Computed values

PBEsol ΔSCF on r2SCAN+rVV10 geometries gives a surface Mg atom (bonded to 5 O, and to F of the adsorbate; level with the adsorbate-free surface's top heavy atom) beside reacted F2 (split into 2 × F (on Mg)) on clean MgO(100) slab (surface concentration Γ = 0.71 nm⁻²) (remark: its lab check passed, but had no case like this; other products may be lower) a core-level Mg 2p3/2 binding-energy shift (relative to the substrate's own line) of 1.06 eV.